Computed values

1. MgSc in Pm-3m, on the lattice of MgAg: r²SCAN average DOS within approximately ±0.2 eV of the Fermi level 0.991 states/eV per atom, Fermi velocity averaged over the Fermi surface 3.497 10⁵ m/s
2. orthorhombic mercuric sulfide (HgS) in Cmc21: GGA-PBEsol lattice parameter a 4.168 Å, b-axis length 7.214 Å, c 6.794 Å, crystallographic density Dx 7.564 g/cm³, ⟨dNN⟩ 2.547 Å, average distance between Hg and its 4 nearest neighbours 2.550 Å; vs observed: HgS (phase not stated): density 7.73 g/cm³